First-principles data

h-boron nitride (No. 194), complex formed by B-site Mg and B-site Si, at the measured lattice, charge +1, spin 1/2, about C1 symmetry, nucleus: B with 3 N at 1.44 to 1.45 Å, 1.44 Å from the atom with the most spin
functional: hybrid DFT (HSE06)
remark: in a test radical the isotropic part was over 25% off the all-electron value
principal ¹¹B hyperfine coupling constant of smallest magnitude: -5.72 MHz
principal ¹¹B hyperfine coupling constant with the second-largest absolute value: -19.4 MHz
¹¹B hyperfine tensor eigenvalue of largest magnitude: -22.5 MHz
part of the ¹¹B hyperfine constant a$_{iso}$ due to core-electron spin polarization: 0.57 MHz